Calculated properties

Task: estimate the RPBE + harmonic transition-state theory on rescaled r2SCAN geometries and vibrations result for diffusion of interstitial P in tetragonal WSi2 (space group I4/mmm) (on the way P takes a site of Si and pushes that atom out, in the fastest direction, along [001], under 1 bar of P2, as if the solution stayed dilute and no compound formed) (remark: not checked against measurements; reaching this path from the most stable site may cost more).
Answer: log10 of the permeability in atoms/(m s) (100 °C) -70.8, log10 of the permeability in atoms/(m s) (400 °C) -31.1 and log10 of the permeability in atoms/(m s) (800 °C) -12.6

Task: estimate the transition-state theory with Eckart tunneling on PBE0-D3(BJ)//ωB97X-D3(BJ) result for the gas-phase reaction WF6 + Si(OH)(OSiH3)3 → W(OH)F5 + SiF(OSiH3)3 (second reactant: a molecular model of a lone silanol; surface modeled: silica) (remark: not checked against measurements; a lower saddle may exist).
Answer: log10 of the rate constant in cm³ molecule⁻¹ s⁻¹ (100 °C, high-pressure limit) -26.2, log10 of the rate constant in cm³ molecule⁻¹ s⁻¹ (200 °C, high-pressure limit) -24.2, log10 of the rate constant in cm³ molecule⁻¹ s⁻¹ (300 °C, high-pressure limit) -22.9 and log10 of the rate constant in cm³ molecule⁻¹ s⁻¹ (400 °C, high-pressure limit) -22.0

Task: estimate the r²SCAN result for an O atom (neighbours Ga at 1.86 Å (which has 4 O), Zn at 1.96 Å (4 O), Ga at 2.02 Å (5 O), In at 2.46 Å (5 O); 2.75 Å from the defect) at an O vacancy holding one H (charge -1; as H on metal; the missing O was bonded to 1 In and 2 Ga; nearest metals Ga at 1.9 Å, In at 2.0 Å, Ga at 2.5 Å, Zn at 2.7 Å and In at 3.1 Å) in amorphous oxide with a metal composition of In:Ga:Zn = 1:2:1 (remark: such values missed their lab check; a learned potential made the glass; metals trap two of the electrons, and in HSE06 such forms are almost never as stable as charge +1; includes a lasting rearrangement of the glass).
Answer: quadrupole coupling C_Q of ¹⁷O 2.51 MHz and field-gradient asymmetry η 0.64

Q: What does HISS give for a Ge dangling bond (backed by three O) with added OH near the interface of nitrided GeO2 on Ge(001) (5.1 Å into the amorphous GeO2 from interface 1) (remark: one site in one model; the site was built around H, so may be tight; a lower structure may be missing; not checked against measurements)?
A: The binding energy (positive if bound) relative to a free OH radical (charge 0 before and after) is 4.57 eV, the binding energy (positive if bound) relative to a free OH radical (Fermi level at mid-gap of Ge) is 4.57 eV and the binding energy (positive if bound) relative to a free OH radical (Fermi level at the CBM of Ge) is 4.35 eV.

Task: estimate the HSE result for the Er_Cd defect in wurtzite CdS (space group P6_3mc) (with the pure elements as reservoirs) (remark: the guest's 4f shell is frozen; not checked against measurements).
Answer: formation energy with Fermi level in mid gap -3.31 eV, most stable charge with Fermi level in mid gap 1 e and formation energy with Fermi level at valence band top (charge +1) -4.42 eV

Task: estimate the rev-vdW-DF2 result for the surface dissociation step C2H6(ad) → 2 CH3(ad) on platinum(111) (remark: not checked against measurements).
Answer: reaction energy (each species adsorbed separately) -0.06 eV

Q: What does r2SCAN+rVV10 on rev-vdW-DF2 geometries give for an ordered monolayer of the silanetriol C8H20O3Si (O-H* + R-Si(OH)3 → O-Si(OH)2R* + H2O, R = octyl) on Si(111), with one OH on each top Si atom (3.91 molecules per nm², 2 per cell) (remark: this kind of calculation missed its lab check; such changes were mostly too negative; the silanes aren't cross-linked)?
A: The change in work function on coating (the step in the vacuum level, with no band bending) is 0.61 eV.

Task: estimate the HSE06 ΔSCF on r2SCAN+rVV10 geometries result for a surface C atom (bonded to 3 C, and to O of the adsorbate; 0.1 Å above the adsorbate-free surface's top heavy atom) beside reacted EtOH (split into C2H5O (on C) and H (on C)) on bare diamond(100), with symmetric dimers (2×1) (coverage 0.99 per nm²) (remark: other products may be lower).
Answer: core-level C 1s binding energy (from the vacuum level of the adsorbate-free surface, calibrated to one measured line) 292.04 eV and core-level C 1s binding-energy shift (relative to the substrate's own line) 1.04 eV

Task: estimate the r2SCAN ΔSCF on r2SCAN+rVV10 geometries result for a surface Hf atom (bonded to 6 O, and to N of the adsorbate; 1.7 Å below the adsorbate-free surface's top heavy atom) beside intact adsorbed NH on monoclinic HfO2(-111) hydroxylated to 2.3 bridged and 2.3 terminal OH groups/nm² (coverage 0.76 per nm²) (remark: its lab check passed, but had no case like this; its calibration, in a metal, may not carry over; less sure for a transition metal in a compound).
Answer: core-level Hf 4f7/2 binding energy (from the vacuum level of the adsorbate-free surface, calibrated to one measured line) 21.23 eV

Task: estimate the GGA-PBEsol result for an isolated Ru adatom at the A step of stepped Ru(0001), the step having a square microfacet and Sb in every third edge site (remark: the same calculation in r2SCAN+rVV10 missed its lab check on barriers; the adatom is metastable, as it's lower once it enters or rearranges the surface; functionals disagree on its spin; the added element's arrangement is assumed).
Answer: barrier for descending the step by exchange, from its upper edge 0.438 eV and Ehrlich-Schwoebel barrier by exchange (descent saddle less terrace saddle) -0.006 eV

Q: What does RPBE give for diffusion of the interstitial H along the coincidence interface of Si-terminated CoSi2(111) with Ti(0001) (matched at 7:12 surface cells, rotated by 10.9°, Ti strained by -2.2% and -2.2%) (remark: the same calculation in r2SCAN missed its lab check; an idealized interface; the defect probably lies lower away from the interface; not relaxed in its magnetic state; the interface was relaxed in a higher electronic state)?
A: The segregation energy from the same defect in bulk CoSi2 (negative if bound) is -1.37 eV.

Q: What does rev-vdW-DF2 give for the band of the antisymmetric Ru-C stretch of C bonded to O and Ru (one mode per cell) at the reacting site after the step O-H* + RuCpEt(CO)2 → O-Ru(C5H5)(CO)2* + C2H6 on α-cristobalite SiO2(101) with 4.9 single silanols per nm² (1.6 nm² cell) (remark: not checked against measurements; the product may have lower forms)?
A: The infrared intensity (per cell, field normal to the surface) is 0.2 km/mol.

Q: What does HSE06 on r2SCAN geometries give for interstitial O at the threading edge (a-type) dislocation in AlN (space group P63mc) (Burgers vector 1/3⟨11-20⟩, line along [0001], glide plane (1-100), core structure: 4 ring, one defect per 10.0 Å of line) (remark: the same calculation in r2SCAN missed its lab check in Si; the clean core has a lower form, which was corrected for; the core shifts or is rebuilt, so it depends on the defects' spacing)?
A: The binding energy to the dislocation (positive if they attract, Fermi level 0.5 eV above the valence band) is 3.50 eV and the binding energy to the dislocation (positive if they attract, Fermi level 3.72 eV above the valence band) is 4.90 eV.

Task: estimate the r²SCAN result for an extra Ru atom in amorphous Sc2O3 (charge +4, mean over cells' lowest sites) (remark: this method missed its lab check; a learned potential made the glass).
Answer: distance from Ru to its nearest atom 1.92 Å

Q: What does ωB97M-V//r2SCAN+rVV10 give for CoCp(CO)2 adsorbed on 4H-SiC(0001), with one H on each top Si atom (coverage 1.02 per nm², intact) (remark: not checked against measurements)?
A: The adsorption energy (negative if bound) is -0.49 eV.

Task: estimate the HSE result for a nearest-neighbor Nb_Zr–Sc_Zr pair in monoclinic ZrO2 (charge -1, spin 1/2, about C1 symmetry, nucleus: Zr with 7 O at 2.06 to 2.27 Å, 3.32 Å from the atom with the most spin) (remark: not checked against measurements).
Answer: quadrupole coupling eQVzz/h of ⁹¹Zr -22.1 MHz and field-gradient asymmetry η 0.22